Calculated properties

P63/mmc Ti3Al(0001)/I4/mmm Ba2SnO4(001) interface / r2SCAN+rVV10 (remark: this method failed a lab check: work of separation) / W_sep: 1.91 J/m²
interface of Ca0.5Ba0.5HfO3 with KTaO3 (substrate: BaTiO3(001)) / a dielectric-dependent hybrid + SOC (remark: this method failed a lab check: barrier for electrons) / ΔE_c (KTaO3 relative to Ca0.5Ba0.5HfO3): -1.98 eV
R-3m RbDyO2(0001) on P42/mnm GeO2(100), fit 2 / r2SCAN+rVV10 with HSE06 band edges (remark: 4f levels left out) / ΔE_v (RbDyO2 relative to GeO2): 3.37 eV / ΔE_c (RbDyO2 relative to GeO2): 4.65 eV
Cmcm NaAlF4(010)/P63mc ZnO(11-20) interface / r2SCAN+rVV10 / W_sep: 0.458 J/m² / shortest interfacial contact distance: 2.26 Å / interface dipole: -0.999 eV
P-4m2 AlGaAs2(001) [zincblende (100)]/P42/mnm TiO2(100) interface / r2SCAN+rVV10 / W_sep: 0.392 J/m² / shortest interfacial contact distance: 1.96 Å / interface dipole: -0.272 eV
I4/mmm TiAl3(101) on Imm2 SrSi6N8(010) / r2SCAN+rVV10 / shortest interfacial contact distance: 1.89 Å / interface dipole: 0.251 eV
Fm-3m BaS(100) with an Ibam Ba2ZnBi2(010) overlayer / r2SCAN+rVV10 with HSE06 band edges / ΔE_v (Ba2ZnBi2 relative to BaS): 2.78 eV / ΔE_c (Ba2ZnBi2 relative to BaS): -0.256 eV
Cmcm TiSi2(010)/Fm-3m HfO2(110), coincidence cell 2 / r2SCAN+rVV10 with HSE06 band edges (remark: this method failed a lab check: a barrier's change between two metals on one substrate) / n-SBH: 1.30 eV / p-SBH: 4.14 eV
P4/mmm TiAl(001)/F-43m GaSb(100) interface / r2SCAN+rVV10 (remark: this method failed a lab check: work of separation) / W_sep: 3.15 J/m²
P42/mnm MgF2(110) with a R3m InGaZnO4(11-20) overlayer / r2SCAN+rVV10 with HSE06 band edges / ΔE_v (InGaZnO4 relative to MgF2): 3.28 eV / ΔE_c (InGaZnO4 relative to MgF2): -3.36 eV
R32 Ni3S2(10-11)/R32 Ni3Se2(10-11) interface / r2SCAN+rVV10 / W_sep: 1.86 J/m² / shortest interfacial contact distance: 2.24 Å / work function of Ni3S2 minus that of Ni3Se2: 0.0678 eV
Pm-3m Ca3SnO(110)/Fm-3m SrF2(110) interface, coincidence cell 2 / r2SCAN+rVV10 / W_sep: 0.575 J/m² / shortest interfacial contact distance: 2.26 Å / interface dipole: 1.54 eV
I-42m Cu2WS4(001)/Fd-3m Ge(100) interface / r2SCAN+rVV10 / W_sep: 0.458 J/m² / shortest interfacial contact distance: 2.40 Å / interface dipole: 0.490 eV
PtRe on amorphous Al2O3 / DFT-r2SCAN (remark: a learned potential made the glass; this method failed a lab check: effective work function on HfO₂) / eWF: 4.88 eV
P-6m2 WN(0001)/Fdd2 PdF4(100) interface / r2SCAN+rVV10 (remark: this method failed a lab check: work of separation) / W_sep: 5.75 J/m²
pyrochlore La2Hf2O7 (Fd-3m) / DFT-r2SCAN / magnetization M: 0.00 μB per atom